Simulation summary

- Ba₂GaBiSb (Pmmn): r²SCAN+rVV10 wavelength of the dip in reflectivity 400 nm, dip reflectivity R_dip 33 %
- Sc₈CAs₃Te₄ (R3̄m): DFT-r2SCAN wavelength of the dip in reflectivity 550 nm, dip reflectivity R_dip 32 %
- Fe₃Co₄ (R3̄m): DFT-r2SCAN wavelength of the dip in reflectivity 520 nm, dip reflectivity R_dip 52 %
- Na₂AsS₂ (C2/m): DFT-r2SCAN wavelength of the dip in reflectivity 510 nm, dip reflectivity R_dip 13 %
- FeCu2Zn (P4mm): DFT-r2SCAN wavelength of the dip in reflectivity 480 nm, dip reflectivity R_dip 46 %
- BaAg₂Ge₂ (I4/mmm): DFT-r2SCAN wavelength of the dip in reflectivity 700 nm, dip reflectivity R_dip 39 %
- Mg3Pd12Ag (P4/mmm): DFT-r2SCAN wavelength of the dip in reflectivity 510 nm, dip reflectivity R_dip 58 %
- Al (Fm-3m): DFT-r2SCAN wavelength of the dip in reflectivity 710 nm, dip reflectivity R_dip 73 %
- Mg₆Rh₂Pd (P3̄m1): DFT-r2SCAN wavelength of the dip in reflectivity 520 nm, dip reflectivity R_dip 48 %
- Sc₆Rh₅Ag (Immm): DFT-r2SCAN wavelength of the dip in reflectivity 430 nm, dip reflectivity R_dip 29 %
- Y₄Pd₁₂Al (Im3̄m): DFT-r2SCAN wavelength of the dip in reflectivity 650 nm, dip reflectivity R_dip 54 %
- PrBi (P4/mmm): r²SCAN+rVV10 wavelength of the dip in reflectivity 650 nm, dip reflectivity R_dip 49 %
- SrPd₃Si (Imma): DFT-r2SCAN wavelength of the dip in reflectivity 740 nm, dip reflectivity R_dip 45 %
- Ba₅LaPt₄ (C2/m): DFT-r2SCAN wavelength of the dip in reflectivity 520 nm, dip reflectivity R_dip 25 %
- Sr₂LaYSe₄ (P2/m): r²SCAN+rVV10 wavelength of the dip in reflectivity 510 nm, dip reflectivity R_dip 7 %
- Ca₂InSi (P2₁/m): DFT-r2SCAN wavelength of the dip in reflectivity 520 nm, dip reflectivity R_dip 42 %